Simulation summary

With r2SCAN+rVV10, we obtain for Bi1 Cl6 Fr1 Pb1 in P312 a c-axis hole effective mass of 10 m0.

With r²SCAN, we obtain for Cu1 Ga5 La1 Ni1 in Imm2 an E_f of -0.47 eV/atom.

Calculations on As1 Ba2 Ge3 Pt4 in P-4m2 with r²SCAN yield a ⟨q_Bader⟩(Ba) of 1.31 e, a ⟨q_Bader⟩(Pt) of -0.87 e, a ⟨q_Bader⟩(Ge) of 0.30 e and a ⟨q_Bader⟩(As) of -0.06 e.

Measurements on RuAsS (P21/c) find an optical gap of 1.2 eV (arsenopyrite type, 298 K, approximate, diffuse reflectance). Calculations on ruarsite (RuAsS) with GW (G0W0 from r2SCAN) yield a theoretical band-gap energy of 1.33 eV.

With r2SCAN+rVV10, we obtain for Au1 Ba3 N1 in P21/m an E_f of -0.60 eV/atom.

With r²SCAN, we obtain for Cs3 Ga1 O3 in C2/m an electric field gradient Vzz at Ga of 8.51 ×10²¹ V/m², a η of the EFG at Ga of 0.19, a magnitude of the Ga quadrupole coupling constant of 35.2 MHz and a highest Ga NQR frequency of 17.7 MHz.

Calculations on Ge1 Nd1 Sc1 in I4/mmm with r²SCAN yield a Bader volume averaged over Nd sites of 24.1 Å³, a Bader volume averaged over Sc sites of 16.0 Å³ and a Bader volume averaged over Ge sites of 34.4 Å³.

With r²SCAN, we obtain for Be1 H5 Li1 Mg1 in C2/c a Bader volume averaged over Li sites of 3.9 Å³, a Bader volume averaged over Mg sites of 5.6 Å³, a Bader volume averaged over Be sites of 2.1 Å³ and a Bader volume averaged over H sites of 12.2 Å³.

With r²SCAN, we obtain for LiCm2OsO6 in P21/c a Bader volume averaged over Li sites of 3.0 Å³, a mean Bader volume per curium atom of 16.2 Å³, a Bader volume averaged over Os sites of 10.5 Å³ and a Bader volume averaged over O sites of 12.3 Å³.

With r²SCAN, we obtain for Ge1 O6 Sb1 Tl1 in P-31c a hole effective mass mh* in the (001) plane of 16 m0 and a c-axis hole effective mass of 1.8 m0.

Calculations on lead metaniobate (PbNb2O6) in R3 with r²SCAN yield an O 2p orbital occupancy per atom of 4.8 and a band center ε_2p − E_VBM of occupied O states of -2.26 eV.

Calculations on Se8 Ti5 in C2/m with r²SCAN yield a largest spin magnetic moment in an atom-centered sphere of 0.49 Bohr magnetons.

Calculations on Ba1 F6 K1 Pd1 in Cm with HSE yield a size of the largest magnetic moment inside any palladium atomic sphere of 0.61 Bohr magnetons and a size of the largest magnetic moment inside any fluorine atomic sphere of 0.13 Bohr magnetons.

With r2SCAN+rVV10 shifted to the HSE06 gap, we obtain for Bi1 Na1 O3 Pb1 in P21/m a n(589 nm) at 28° from c of 2.28, a refractive index for 589 nm light polarised at an angle of 37° to the a-axis of 2.41 and a refractive index at 589 nm for light polarized along b of 2.52.

With r²SCAN, we obtain for Cr1 Rh3 in Pmmn an unscreened plasma frequency of 4.31 eV, a √⟨v_F²⟩ of 2.96 ×10⁵ m/s, a figure of merit ρ0λ of 8.57 ×10⁻¹⁶ Ω m², a minimum plasma frequency of 2.72 eV, a ħω_p (max) of 5.23 eV and a ρλ along the most favorable axis of 5.91 ×10⁻¹⁶ Ω m².

Calculations on CaRuCl6 in C2/m with r2SCAN+rVV10 shifted to the HSE06 gap yield a theoretical absorption onset relative to the band gap of 0.02 eV, a photon energy hν at the 10 per micron onset of direct absorption of 3.22 eV, a direct absorption coefficient at 589 nm of 2.5 per μm and an ideal solar cell efficiency η (thickness L = 0.5 μm, direct absorption) of 16.8 %.